formula; symmetry; case; method; remark; result
RbBi2F7; Cmm2; -; r2SCAN meta-GGA; -; V/N 18.0 A^3/atom
Na₅Li₂Hg; No. 129; -; r2SCAN meta-GGA; -; "width of the hyperbolic energy window 0.00 eV; C* value in CIELAB colour space 2; CIE L* 95; a* value 0.00; b* value 2; minimum principal-axis plasma energy ħω_p,min 5.24 eV"
Na₄CdSb₂; No. 166; -; r2SCAN+rVV10; -; net magnetization 0.00 μB per atom
Be2VO3F3; C2; -; r2SCAN meta-GGA; -; V/N 13.1 A^3/atom
Pt₅ZnAs; No. 123; -; r2SCAN meta-GGA; -; "width of the hyperbolic energy window 0.00 eV; C* value in CIELAB colour space 2; CIE L* 86; a* value 0.00; b* value 1; minimum principal-axis plasma energy ħω_p,min 4.27 eV"
AuPO₄; No. 72; -; r2SCAN meta-GGA; -; ε_∞ 4.39
SrAl2GeO6; Cmcm; temperature: 300; r2SCAN meta-GGA; -; "phonon thermal conductivity κ_ph in the direction where it is highest, from the Boltzmann equation with r2SCAN at 300 K 16.12 W m-1 K-1; minimum over directions of the r2SCAN lattice thermal conductivity (LTC) at 300 K 7.50 W m-1 K-1; κ_ph anisotropy (most conductive over least conductive direction) at T = 300 K in r2SCAN 2.1; direction-averaged phonon thermal conductivity of the isotopically pure crystal at 300 K from the Boltzmann transport equation with r2SCAN 13.16 W m-1 K-1; mean relative phonon linewidth at 300 K (r2SCAN) 1.1 %; r2SCAN BTE coherent share of κ_lat at 300 K 3 %"
HgSn₂; No. 139; -; r2SCAN+rVV10; -; "volumetric mass density 9.20 g cm⁻³; cohesive energy (E_coh) 2.41 eV/atom; DOS at E_F 0.387 per eV per atom"
MoAlSi; No. 153; -; r2SCAN meta-GGA; -; formation energy -0.41 eV/atom
SnC₂O₄; No. 15; -; r2SCAN+rVV10 with independent particles and HSE06's gap, at long wavelengths; -; "Δn(ω→0) in the IPA 0.134; index of refraction n(λ → ∞) at the independent-particle level 1.86"
K₃Sc₂V₃O₁₂; No. 15; -; r2SCAN meta-GGA; without LO-TO splitting; highest optical phonon frequency at Γ 993 cm-1
CaTi₂N₃; No. 164; -; r2SCAN meta-GGA; -; formation energy -1.74 eV/atom